We ran DFT-r2SCAN on an O atom (bonded to 3 Ga; to 2 Ga without the defect; 2.72 Å from the defect) at an O vacancy holding one H (charge +1; as H on metal; the missing O was bonded to 1 In and 2 Ga; nearest metals Ga at 1.8 Å, Ga at 2.0 Å, In at 2.5 Å, In at 3.2 Å and Zn at 3.2 Å) in amorphous InGaZnO4 quenched at 270 K/ps (remark: not checked against measurements; a learned potential made the glass; includes a lasting rearrangement of the glass; without the cell's charged background, about 0.2 eV higher per unit of positive charge; with the core hole its sign may differ) and found that its initial-state O 1s binding-energy shift (relative to its element's mean in the defect-free film) is 0.41 eV and its initial-state O 1s binding-energy shift (relative to the same atom without the defect) is 0.69 eV.